Simulation summary

nickel platinum silicide (Ni2PtSi6) [C2/c], (001)-oriented surface, sites: 2 | RPA, on RPBE's structures | RPA adsorption energy of H -0.24 eV | ΔE_ads of CO at the RPA level 0.22 eV | RPA adsorption energy of H relative to that of CO -0.46 eV
platinum gallium silicide (PtGaSi) [F-43m], (111)-oriented surface, sites: 2 | RPA, on RPBE's structures | RPA adsorption energy of H -0.36 eV | ΔE_ads of CO at the RPA level -0.18 eV | RPA adsorption energy of H relative to that of CO -0.17 eV
copper zinc selenide (CuZnSe2) [R3m], (0001)-oriented surface, sites: 1 | RPA, on RPBE's structures | RPA adsorption energy of H -1.06 eV
RhCuGa2 [P21], (100) surface | RPA, on RPBE's structures | RPA adsorption energy of H -0.13 eV
Ta-Ir-Ga compound Ta3Ir4Ga [P2/m], (001)-oriented surface, sites: 1 | RPA, on RPBE's structures | RPA adsorption energy of H -0.38 eV
(110)-oriented zincblende BP surface [F-43m], sites: 1 | RPA, on RPBE's structures | RPA adsorption energy of H -0.16 eV
titanium copper germanide (TiCuGe) [I4/mmm], (112)-oriented surface, sites: 1 | RPA, on RPBE's structures | RPA adsorption energy of H -0.38 eV
rhodium iridium phosphide (RhIrP) [Fm-3m], (111)-oriented surface, sites: 1 | RPA, on RPBE's structures | RPA adsorption energy of H -0.23 eV
cobalt palladium germanide (CoPdGe2) [Pmc2_1], (102)-oriented surface | RPA, on RPBE's structures | RPA adsorption energy of H -0.35 eV
Ni2AlSi2 [P-3m1], (0001) surface, sites: 1 | RPA, on RPBE's structures | RPA adsorption energy of H -0.21 eV | ΔE_ads of CH3 at the RPA level -0.18 eV | RPA adsorption energy of H relative to that of CH3 -0.03 eV
sodium strontium palladium silicide (NaSrPd4Si4) [Cmmm], (110)-oriented surface | RPA, on RPBE's structures | RPA adsorption energy of H -0.51 eV | ΔE_ads of CO at the RPA level -0.38 eV | RPA adsorption energy of H relative to that of CO -0.14 eV
Ni-Sn compound NiSn [P6_3/mmc], (10-10)-oriented surface, sites: 1 | RPA, on RPBE's structures | RPA adsorption energy of H -0.45 eV
hafnium titanium nitride (HfTiN2) [R-3m], (10-14)-oriented surface, sites: 1 | RPA, on RPBE's structures | RPA adsorption energy of H -0.28 eV
Pd-Pt-Cd-Pb compound PdPtCdPb [Cmcm], (010)-oriented surface, sites: 1 | RPA, on RPBE's structures | RPA adsorption energy of H -0.37 eV | RPA adsorption energy of S -0.59 eV | E_ads(H) − E_ads(S) (RPA) 0.22 eV
LuPtAs [P-6m2], (11-22) surface, sites: 1 | RPA, on RPBE's structures | RPA adsorption energy of H -0.36 eV
lanthanum palladium antimonide (LaPd5Sb) [R-3], (0001)-oriented surface | RPA, on RPBE's structures | RPA adsorption energy of H -0.60 eV | ΔE_ads of CO at the RPA level -1.19 eV | RPA adsorption energy of H relative to that of CO 0.59 eV
cobalt ruthenium aluminum silicide (CoRuAlSi) [P4mm], (110)-oriented surface | RPA, on RPBE's structures | RPA adsorption energy of H -0.50 eV
Ta2Ru3 [I4/mmm], (001) surface, sites: 1 | RPA, on RPBE's structures | RPA adsorption energy of H -0.37 eV
Pt3Ga2GeSi3 [Imm2], (101) surface, sites: 2 | RPA, on RPBE's structures | RPA adsorption energy of H -0.18 eV | ΔE_ads of CO at the RPA level 0.05 eV | RPA adsorption energy of H relative to that of CO -0.22 eV
magnesium titanium nitride (MgTi2N3) [Immm], (001)-oriented surface, sites: 1 | RPA, on RPBE's structures | RPA adsorption energy of H 0.44 eV
(11-20)-oriented MgAlSbTe surface [P3m1], sites: 1 | the study of adsorption in the RPA (on RPBE's orbitals and r2SCAN+rVV10's structures) | RPA adsorption energy of H 0.53 eV
platinum bismuth antimonide (Pt2BiSb) [P-6m2], (11-20)-oriented surface, sites: 1 | RPA, on RPBE's structures | RPA adsorption energy of H -0.21 eV
MgRuSi [P4/nmm], (001) surface, sites: 2 | RPA, on RPBE's structures | RPA adsorption energy of H -0.38 eV | ΔE_ads of CO at the RPA level -0.48 eV | RPA adsorption energy of H relative to that of CO 0.11 eV
Sr2Pd2Pt [Immm], (112) surface | RPA, on RPBE's structures | RPA adsorption energy of H -0.66 eV | ΔE_ads of CO at the RPA level -1.57 eV | RPA adsorption energy of H relative to that of CO 0.91 eV
Nb-Rh-Ga compound NbRh3Ga2 [P4/mmm], (001)-oriented surface | RPA, on RPBE's structures | RPA adsorption energy of H -0.51 eV
ScNiC2 [P4/nmm], (001) surface, sites: 1 | RPA, on RPBE's structures | RPA adsorption energy of H -0.08 eV | ΔE_ads of CO at the RPA level -0.18 eV | RPA adsorption energy of H relative to that of CO 0.10 eV
scandium platinum phosphide (ScPtP) [P-62m], (10-11)-oriented surface, sites: 1 | RPA, on RPBE's structures | RPA adsorption energy of H -0.80 eV
PdCu3 [P63/mmc], (0001) surface, sites: 1 | RPA, on RPBE's structures | RPA adsorption energy of H -0.30 eV
Cu-Pt-Ga compound Cu2PtGa [P4/mmm], (111)-oriented surface, sites: 1 | RPA, on RPBE's structures | RPA adsorption energy of H -0.38 eV
Ti3CN2 [I4/mmm], (001) surface, sites: 1 | RPA, on RPBE's structures | RPA adsorption energy of H 0.78 eV
(11-20)-oriented KGeP surface [R3m], sites: 1 | RPA, on RPBE's structures (remark: relaxed again to a volume 14% larger than its try's) | RPA adsorption energy of H -0.26 eV
(111)-oriented L12 NiPt3 surface [Pm-3m] | RPA, on RPBE's structures | RPA adsorption energy of H -0.42 eV